DFT results

Compound; Space group; Theory; G-modulus [GPa]; Elastic modulus (E) [GPa]
Bi12SnO20; I23; r²SCAN; 34; 85
Mo₂Si; I4/mcm; r²SCAN; 129; 332
Mg₂NbN₃; P2₁/c; r²SCAN; 133; 315
Ta₂BC; Cmcm; r²SCAN; 180; 449
MnRh₄In₃; P4/mmm; r²SCAN; 79; 206
CuZn₂V₂O₈; P-1; r2SCAN+U+rVV10; 35.3; 93.1
Cu₁₃Ga₂; P-1; r²SCAN; 49; 132
Hf₃Zr₂Ni₂; Cmmm; r²SCAN; 37; 100